DFT results

AlN [P63mc], cleavage through a sheet of interstitial He in the (10-10) plane, wurtzite structure, 1.62 He per nm² or 1 per 4 primitive cells of the plane, neutral cell, cut between atomic planes 1.79 Å apart, with Al and N outermost on both sides
functional: r²SCAN+rVV10 on r²SCAN geometries
remark: not checked against measurements; may depend on the slab's thickness
relaxed ΔW_sep per He atom (bulk-to-surface E_seg, negative if embrittling): -2.09 eV
relative change in relaxed cleavage energy compared with the pristine crystal: -10.4 %
relaxed W_sep (total for the two surfaces): 4.70 J/m²